DFT results

crystal & system & functional & remark & net s spin on the atom (in its PAW sphere) [electrons] & net p spin on the atom (in its PAW sphere) [electrons] \\
\hline
a-InGaZnO$_{4}$ (cooling rate 270 K/ps) & O atom (neighbours Ga at 1.78 Å (which has 4 O), Zn at 1.93 Å (4 O), In at 2.21 Å (5 O); 4.03 Å from the defect) at an O vacancy holding one H (charge 0; as H on metal; the missing O was bonded to 1 In, 1 Ga and 2 Zn; nearest metals Ga at 1.8 Å, Zn at 2.1 Å, In at 2.4 Å, Zn at 2.6 Å and Ga at 2.6 Å) & LAK on r2SCAN geometries & a learned potential made the glass; this form is never the stable one in HSE06 & 0.003 & 0.054 \\